## potassium magnesium phosphide KMgP in P4/nmm
PBE0@PBE results
calculated minimum direct energy gap: 3.212 eV

## α-lithium aluminate
GW (G0W0@PBEsol) results
calculated minimum direct energy gap: 9.371 eV

## ordered GaSe$_{0.5}$S$_{0.5}$ in P$\bar{6}$m2, uniaxial strain ε = -2.4% along [1$\bar{1}$00]
PBE+D3(BJ) results
calculated minimum direct energy gap: 1.192 eV

## Hf$_2$N$_2$S in P6$_3$/mmc, -4.5% (0001) biaxial strain
HSE06@PBE results
calculated minimum direct energy gap: 3.530 eV

## scandium indium aluminum nitride Sc$_2$InAlN$_4$ in P4/mmm, cell parameters taken from Sc$_2$GaAlN$_4$
HSE06 hybrid DFT results
calculated minimum direct energy gap: 1.866 eV

## strontium hafnium zirconium oxide Sr$_2$HfZrO$_6$ in P4/mmm, at 10 gigapascals
WC results
calculated minimum direct energy gap: 3.587 eV

## magnesium cadmium zinc oxide MgCd$_2$Zn$_3$O$_6$ in C222, (010) biaxial strain, ε$_∥$ = +1%, ε$_⊥$ = 0
HSE06@PBE results
calculated minimum direct energy gap: 1.991 eV

## magnesium tin oxide MgSn$_5$O$_6$ in Cm, at 3 gigapascals
DFT (PBE) results
calculated minimum direct energy gap: 0.899 eV